{"compound": "anti-K2NiF4-type Ca4Bi2O", "method": "r²SCAN+rVV10", "formation energy per atom [eV atom⁻¹]": -1.76}
{"compound": "Ba2OTe", "space_group": "P4/nmm", "method": "r²SCAN+rVV10", "ρ_calc [g/cm³]": 5.48, "energy relative to competing phases [meV/atom]": -47, "cohesion energy [eV atom⁻¹]": 4.97}
{"compound": "Ti6ZnGa", "space_group": "P-6m2", "method": "r2SCAN", "mean atomic volume [Å^3/atom]": 16.2}
{"compound": "NiAuIn(011)", "space_group": "Imma", "method": "r2SCAN", "remark": "on (011), nearest to Ni", "energy barrier for dissociating gaseous H2 on the surface (r²SCAN) [eV]": 0.04}
{"compound": "HfIrGa", "space_group": "P-62m", "method": "PBEsol", "B0 [GPa]": 191}
{"compound": "Bi3O2S3", "space_group": "I4/mmm", "system": "(001) surface", "method": "r²SCAN+D4", "IP [eV]": 4.75}
{"compound": "LN-type zinc metatitanate", "system": "vanadium-for-titanium substitution", "method": "r²SCAN, against HSE06's band edges", "EC − ED [eV]": 1.98, "EA − EV [eV]": 3.01, "ionization energy of the deepest defect level, measured from the nearer band edge [eV]": 1.98}
{"compound": "Hg2BeTe3", "space_group": "Cc", "method": "HSE06", "calculated direct band gap [eV]": 1.17, "calculated fundamental gap including spin–orbit effects [eV]": 0.89}
{"compound": "Zr10In3Bi3", "space_group": "P-62m", "method": "r²SCAN, for its lowest face", "E_surf [J/m²]": 1.30, "work function [eV]": 3.44}
{"compound": "Mn4Ni15Sb", "space_group": "P4/mmm", "method": "r2SCAN", "remark": "the magnetic order is undecided", "largest local moment [Bohr magnetons]": 3.57, "magnetization [T]": 1.17, "abs((N_↑ − N_↓)/(N_↑ + N_↓)) at EF [%]": 24, "lowest energy among non-FM spin configurations, referenced to FM [meV per magnetic atom]": 3}
{"compound": "Pb8CrTi7O24", "space_group": "Pm-3m", "method": "HSE06", "formation energy per atom [eV atom⁻¹]": -2.23}
{"compound": "Fe2HfAl(331)", "space_group": "Fm-3m", "method": "r2SCAN", "work function [eV]": 3.90}
{"compound": "Nd3FeGaSe7", "space_group": "P63", "method": "r2SCAN", "formation energy per atom [eV atom⁻¹]": -1.59}
{"compound": "TaMnCo4", "space_group": "F-43m", "method": "r2SCAN", "mean atomic volume [Å^3/atom]": 12.3}
{"compound": "MgZr3Zn4(001)", "space_group": "I4/mmm", "method": "r2SCAN", "remark": "on the MgZr side of (001), with the saddle 0.38 eV below the gas", "energy barrier for dissociating gaseous H2O on the surface (r²SCAN) [eV]": 0.00}
{"compound": "SrAg2SiS4(101)", "space_group": "I-42m", "method": "r2SCAN", "specific surface energy [J/m²]": 0.47}